First-principles data

## t-ZrO2 (110) slab in vacuum (P42/nmc, 8 cation layers), indexed on a 3.6 × 3.6 × 5.2 Å cell, bare
HSE06 on r²SCAN+rVV10 geometries results
remark: not checked against measurements; it may have no barrier to the lower form; only metastable; the k-mesh can miss a band edge
average bulk-based EA of the two surfaces: 3.18 eV